{"formula": "a stack of amorphous HfO2 between TiN(001) electrodes with 5.2 more O per nm²", "case": "interface 1", "xc": "hybrid DFT (HSE06)", "remark": "one small model of the interface; this method failed its lab check", "electron barrier from the Fermi level to the oxide's CBM [eV]": 2.78}
{"formula": "hcp Ru(11-20) with one adsorbed Ru atom per cell", "case": "80 Å² surface supercell", "xc": "DFT (r2SCAN)", "remark": "not checked against measurements", "fraction of reflected electrons that keep their in-plane wavevector": 0.61, "fraction of electrons reflected into another band": 0.54}
{"formula": "amorphous Si3N4 with 4.3 NH2 and 4.3 NH per 100 Å² of surface", "case": "reaction [C4H8O]* + Ru(chd)(CO)3 → [C4H8O]Ru(chd)(CO)2* + CO (Ru(chd)(CO)3 = tricarbonyl(1,3-cyclohexadiene)ruthenium) at a full inhibitor layer of butanal (bound by butanal → C4H8O*; 0.9 per nm²), 10 Pa gas pressure, 1.16 nm² cell", "xc": "transition-state theory on optB88-vdW//r2SCAN+rVV10", "remark": "not checked against measurements; a structure isn't fully relaxed; from a constrained structure, not a true saddle; its edge-sharing tetrahedra may be unusually reactive; one patch of a glass that a learned potential made; the slab has a lower form; with estimated vibrations", "log10 of the rate constant of the reaction from the adsorbed state in s⁻¹ (250 °C)": -24.4}
{"formula": "polar Pca2₁ phase of Hf0.5Zr0.5O2 with 6.25 cat.% Ti", "case": "(111) growth plane, -3% biaxial strain, disorder represented by a single quasi-random Hf15Zr15Ti2O64 supercell", "xc": "r2SCAN+rVV10", "remark": "not checked against measurements", "calculated band gap (counting any defect levels) [eV]": 3.50}
{"formula": "bare Pnma-NiSi(010) (shortest cell edge along b)", "case": "N atom (bonded to H, C and N, and to Ni of the surface) of intact adsorbed benzotriazole, at a coverage of 0.89/nm²", "xc": "r2SCAN ΔSCF on r2SCAN+rVV10 geometries", "remark": "not checked against measurements; the thin slab distorts; the surface is metastable, as it has a lower form", "core-level N 1s binding-energy shift (relative to N bonded to H, C and N in gaseous benzotriazole, after adding the adsorbate-free surface's work function) [eV]": -1.81, "initial-state part of the N 1s shift (relative to N bonded to H, C and N in gaseous benzotriazole, after adding the adsorbate-free surface's work function) [eV]": 0.91, "final-state (screening) part of the N 1s shift (relative to N bonded to H, C and N in gaseous benzotriazole, after adding the adsorbate-free surface's work function) [eV]": -2.72}
{"formula": "GaAs", "sg": "F-43m", "case": "Sb substituting for As at the (111) coherent twin boundary, rotational twin, defect charge q = 0", "xc": "r2SCAN (VASP)", "remark": "not checked against measurements", "segregation energy (on the site nearest the fault plane, negative if bound) [eV]": -0.019}
{"formula": "Mo", "sg": "Im-3m", "case": "ledge along [-111] on the (211)-oriented surface, no reconstruction, monolayer-high", "xc": "DFT-PBEsol", "remark": "the same calculation in r2SCAN+rVV10 missed its lab check; depends on the convention for the terraces' area, here their perpendicular projection", "step formation energy per length (extrapolated to an isolated step from terraces 6.6 to 15.5 Å wide) [meV/Å]": 69.6}
{"formula": "ligand exchange [Hf(OH)4(H2O)2] + C3H7NO2 → [Hf(C3H6NO2)(OH)3(H2O)] + 2 H2O in water", "case": "ligand, in any protonation state: β-alaninate", "xc": "ωB97M-V/C-PCM//B3LYP-D4 with no outer waters", "remark": "not checked against measurements, and ωB97M-V/SMD's mean absolute error on binding constants is 8.1 log units", "log10 of the equilibrium constant at 25 °C": 7.8}
{"formula": "gaseous Ir(allyl)2", "case": "name: bis(allyl)iridium", "xc": "PBE0-D3(BJ)//ωB97X-D3(BJ)", "remark": "not checked against measurements", "vertical ionization energy [eV]": 7.37, "adiabatic ionization energy [eV]": 6.69, "vertical electron affinity [eV]": 1.03, "adiabatic electron affinity [eV]": 1.29, "anion vertical detachment energy [eV]": 1.41}
{"formula": "non-crystalline SiO2 with 4.1 surface OH groups per square nanometer", "case": "reaction C2H3O2* + H2 → AcOH + H* at a full inhibitor layer of acetic acid (bound by AcOH + OH* → C2H3O2* + H2O; 3.4 per nm²), 10 Pa gas pressure, 1.45 nm² cell", "xc": "transition-state theory on optB88-vdW//r2SCAN+rVV10", "remark": "r2SCAN+rVV10 missed its lab check on layers' densities and losses; one patch of a glass that a learned potential made; the loss may only thin the layer; the slab has a lower form", "log10 of the net rate per site in s⁻¹, ignoring competing reactions (150 °C)": -18.3, "log10 of the net rate per site in s⁻¹, ignoring competing reactions (250 °C)": -14.4, "log10 of the net rate per site in s⁻¹, ignoring competing reactions (350 °C)": -11.8, "log10 of the net rate per site in s⁻¹, ignoring competing reactions (450 °C)": -9.8}
{"formula": "the gas-phase ligand exchange TiF4 + Al(N(CH3)2)3 → Ti(N(CH3)2)F3 + Al(N(CH3)2)2F", "xc": "PBE0-D3(BJ)//ωB97X-D3(BJ)", "remark": "not checked against measurements", "reaction enthalpy at 298 K [kJ/mol]": -34.1}
{"formula": "a-SiCN:H (39 at.% H, Si36N22C28H54)", "case": "reaction Si-C + H2S → Si-SH + H-C of one molecule with one Si-C bond, attack on Si bonded to 2 N and 2 C, cleaving one 1.92 Å bond to C that carries 1 H and 3 Si, at 93°, 102° and 146° to that bond, site chosen for low TS energy", "xc": "PBE0-D3(BJ) on r2SCAN+rVV10 geometries", "remark": "barely checked against measurements; the glass is a bond-switching model; probably about 0.2 eV too low, to judge by coupled cluster on molecules; a higher saddle may lie on the way", "transition-state energy (relative to the free gas and the empty glass) [eV]": 0.60, "activation barrier (from the molecule's lowest state beside the bond) [eV]": 1.12}